First-principles data

With AFQMC on cohesion (against r²SCAN), we obtain for BaMg2F6 in P4/mmm a cohesive energy correction ΔE_coh from AFQMC of -0.05 eV per atom.
Calculations on V2CrTe4 in Cm with r²SCAN+rVV10 yield a density of 6.47 g/cm³, a formation energy with respect to competing phases of 3 meV per atom, an energy of cohesion of 3.93 eV per atom and a DOS at EF of 0.33 per eV per atom.
Calculations on a (100)-oriented B1 ZrN surface with r2SCAN yield a WF of 2.10 eV. In the lab, ZrN (Fm-3m) shows a work function of 3.9 eV.
With r²SCAN+rVV10, we obtain for a (111)-oriented Cs2TeS4 surface in C2/m a surface energy per unit area of 0.35 J m-2.
With r²SCAN+rVV10, we obtain for a (121)-oriented Cd4HgS5 surface in I-4 (remark: may be polar) a surface energy per unit area of 0.67 J m-2.
Calculations on a (101)-oriented Al2Co3Ge2 surface in Immm with r2SCAN yield a surface energy per unit area of 1.52 J m-2.
Calculations on LiBrO4 in I-4 with r²SCAN+rVV10 yield a formation energy from the elements of -0.35 eV per atom.
Calculations on NiYSi3 in Cmmm with r2SCAN yield a formation energy from the elements of -0.71 eV per atom.